DFT results

Cl occupying the oxygen site in amorphous 2:1:1 In-Ga-Zn oxide, O site, d(In–O) = 2.02, 2.06, 2.12 Å in the defect-free cell / DD-PBE0 (remark: a learned potential made the glass; not checked against measurements; one site in one model) / reaction energy of filling the O vacancy (negative if favourable) (from ½Cl2, charge 0 when empty and +1 when filled, Fermi level at the conduction band minimum): -0.47 eV
one Cl atom replacing one O atom in amorphous Ga-Zn oxide (Ga:Zn atomic ratio 2:1), on a threefold-coordinated O site with Ga (1.82, 1.84 Å) and Zn (1.95 Å) neighbors in the pristine host / HISS (remark: a learned potential made the glass; not checked against measurements; one site in one model) / reaction energy of filling the O vacancy (negative if favourable) (from ½Cl2, charge 0 when empty and +1 when filled, Fermi level at the conduction band minimum): -1.27 eV / reaction energy of filling the O vacancy (negative if favourable) (from ½Cl2, charge +2 when empty and +1 when filled, Fermi level at the conduction band minimum): -2.93 eV
one N atom replacing one O atom in amorphous Ga-Zn oxide (Ga:Zn atomic ratio 1:2), mean across sites / HISS (remark: a learned potential made the glass; not checked against measurements, and a related check on crystals missed) / reaction energy of filling the O vacancy (negative if favourable) (from ½N2, charge 0 when empty and -1 when filled, Fermi level at the conduction band minimum): -0.60 eV / reaction energy of filling the O vacancy (negative if favourable) (from ½N2, charge +2 when empty and -1 when filled, Fermi level at the conduction band minimum): -2.23 eV
O-site F dopant in a-InGaZnO4, original O-site coordination: 1 Ga + 2 Zn at 1.83, 1.93 and 1.96 Å, respectively / DD-PBE0 (remark: a learned potential made the glass; not checked against measurements; one site in one model; includes a lasting rearrangement of the glass) / reaction energy of filling the O vacancy (negative if favourable) (from ½F2, charge 0 when empty and +1 when filled, Fermi level at the conduction band minimum): -4.44 eV / reaction energy of filling the O vacancy (negative if favourable) (from ½F2, charge +2 when empty and +1 when filled, Fermi level at the conduction band minimum): -4.62 eV